First-principles data

Compound	Space group	Method	Result
Rb3Ti8O8N4	P-3m1, no. 164	DFT (r2SCAN)	rigidity modulus 40 GPa; modulus of elasticity in tension 109 GPa
KIr2Sb2	I4/mmm, no. 139	r²SCAN+rVV10	rigidity modulus 29 GPa; modulus of elasticity in tension 74 GPa
RbBaBiF6	Cc	PET-MAD corrected by r²SCAN+U, by classical dynamics	Ea for F diffusion (perfect lattice, DFT-corrected MLIP-MD) 0.32 eV; log₁₀ of the MD-simulated 800 K F self-diffusivity D* (defect-free lattice, DFT-corrected machine-learning potential, may be an upper limit) -5.08 cm²/s; log F-ion conductivity (or upper bound) of the defect-free crystal at 800 K -0.11 log₁₀ of S/cm
Rb2ThTi2O7	I4/mmm, no. 139	DFT (r2SCAN)	mean atomic volume 14 Å³ per atom